Calculated properties

Within DFT-r2SCAN, Sr2Pd3ZnAs4 in No. 115 is found to have a Sr-site Vzz of 1.36 ×10²¹ V/m², a strontium electric field gradient (EFG) asymmetry parameter of 0.97, a Sr quadrupolar coupling magnitude of 10.1 MHz, a Sr NQR frequency ν_NQR (highest line) of 1.54 MHz, a Zn-site Vzz of -0.06 ×10²¹ V/m² and a zinc electric field gradient (EFG) asymmetry parameter of 0.00.
Within DFT-r2SCAN, MnAl in No. 51 is found to have a CIE L* of 79, an a* (CIELAB colour) of 4, a colour coordinate b* of 5 and a C* value in CIELAB color space of 6.
Within DFT-r2SCAN, PrZnSn in No. 194 is found to have a mean interband ε″ (800–2500 nm) of 22.
Within r2SCAN+SOC, KLuP2S6 in No. 2 is found to have a valence-band spin splitting of 0.00 meV, a valence-band linear Rashba/Dresselhaus spin-splitting coefficient of 0.00 eV Å, a spin splitting of the conduction band of 0.00 meV and a linear spin-splitting coefficient of the conduction band of 0.00 eV Å.